Computed values

* W4Cr9 (R-3m, no. 166): r2SCAN+rVV10 density of states within about 0.4 eV of the Fermi level 1.025 states/eV per atom